Calculated properties

L12 Ni<sub>3</sub>Sn (#221), neutral vacancy on the Ni sublattice, Ni-rich
functional: DFT-r2SCAN
unrelaxed formation energy: 1.09 eV
change of net moment: 0.0 μB

rhombohedral Sr<sub>3</sub>GeN<sub>3</sub> (0001) surface (#148), top layer 3 Sr, then Ge, from the bulk band edges
functional: DFT-r2SCAN
electron affinity: 2.2 eV

V<sub>5</sub>SiB<sub>2</sub> T2 phase (110) surface, top layer half a plane of V, then V<sub>2</sub>Si<sub>2</sub>
functional: DFT-r2SCAN
work function: 4.2 eV

rhombohedral magnesium orthovanadate (Mg<sub>3</sub>V<sub>2</sub>O<sub>8</sub>) (#166), O-site F, site 18h at 0.15 0.85 0.58
functional: r²SCAN with HSE06 band edges
transition level above valence band (+1/0): 3.06 eV
transition level below conduction band (+1/0): 1.92 eV